DFT results

## Nb4AlGeC2 (P-6m2), bismuth replacing germanium (Bi_Ge), 25% Bi
optB86b-vdW results
DOS near EF (about ±0.4 eV): 0.447 states/eV per atom